DFT results

MACE-MPA-0 (machine-learned potential) run on VRh2 (space group I4/mmm) finished: mean atomic volume = 14 Å3/atom
PET-OMat-S (machine-learned potential) run on La2Rh4FeAs3 (space group P-4m2) finished: G_VRH = 51.93 GPa, E_Hill = 137.8 GPa, stiffness matrix element C11 = 193.0 GPa, stiffness matrix element C12 = 89.48 GPa, stiffness matrix element C13 = 107.5 GPa, stiffness matrix element C33 = 198.0 GPa
DFT-r2SCAN run on CaAuGa3 (space group I4mm) (remark: without LO-TO splitting) finished: ω_max(Γ) = 218 cm⁻¹
DSH run on SiC2N4 (space group Pn-3m), +2% biaxial strain in the (001) plane (remark: doubtful: the step to a band edge, which was taken from another method's bands, may not hold here) finished: calculated bandgap = 7.5 eV